DFT results

CHNH2* dissociation to CHNH* + H* at the (10-11) surface of ruthenium by r2SCAN+rVV10//rev-vdW-DF2 (remark: not checked against measurements) => energy of reaction with all species adsorbed separately -0.85 eV
the reaction BHF2* → BHF* + F* on Mo(110) by RPBE//rev-vdW-DF2 (remark: not checked against measurements) => energy of reaction with all species adsorbed separately -0.28 eV